DFT (r2SCAN) run on tetragonal InAg2Sc2 [P4/mbm] finished: g(E_F) = 0.63 per eV per atom
DFT (r2SCAN) run on tetragonal Au2RhY [I4/mmm] finished: g(E_F) = 0.28 per eV per atom
DFT (r2SCAN) run on orthorhombic Co2Cr [Cmcm] finished: g(E_F) = 0.66 per eV per atom
DFT (r2SCAN) run on ZrCr2 [I41/amd] finished: g(E_F) = 0.76 per eV per atom
DFT (r2SCAN) run on orthorhombic Zn3AuAg4 [Pmm2] finished: g(E_F) = 0.25 per eV per atom
DFT (r2SCAN) run on monoclinic Ir7Hf3Si4 [C2/m] finished: g(E_F) = 0.37 per eV per atom
DFT (r2SCAN) run on tetragonal Al8Cr4La [I4/mmm] finished: g(E_F) = 0.27 per eV per atom
r2SCAN+rVV10 run on RbAg4Br7 [Immm] finished: g(E_F) = 0.43 per eV per atom